Compound	Case	Theory	Remark	Result
the product complex of the gas-phase protolysis Ni(CH2CHCH2)Cp + (CH3)3CNH2 → Ni((CH3)3CNH)Cp + CH3CHCH2	singlet	ωB97X-D3(BJ)	-	r(H–C) for the bond made in the reaction 1.10 Å; MBO of the H–C bond that forms in the reaction 0.96
pre-reaction complex of the gas-phase ligand exchange Co(CH$_2$CHCH$_2$)(CO)$_3$ + AlH(CH$_3$)$_2$ → CoH(CO)$_3$ + Al(CH$_2$CHCH$_2$)(CH$_3$)$_2$	singlet	ωB97M-V//ωB97X-D3(BJ)	not checked against measurements	H$_{rel}$ (298 K, separated reactants as zero) -35.6 kJ/mol
bare Cu(100) slab	surface Cu atom (bonded to 8 Cu, and to Si of the adsorbate; level with the adsorbate-free surface's top heavy atom; one of 2 alike) beside the adsorbed product of the step SiH2Cl2 → SiH2Cl* + Cl*, coverage 0.99 per nm²	r2SCAN on r2SCAN+rVV10 geometries	the product may have lower forms	Q$_{Bader}$ of Cu (ground state) -0.04 e; Bader charge on core-ionised Cu, counting the hole's positive charge 0.45 e
an O vacancy with added H near the interface of SiO2 on Si(001)	0.3 Å into the Si from interface 1	r2SCAN	one site in one model; its depth differs with its charge; the defect moves or rebonds away from this site; not checked against measurements	binding energy of H relative to an interstitial H 2.3 Å into the amorphous SiO$_2$, E$_F$ at the conduction-band minimum of Si (positive = bound) 0.16 eV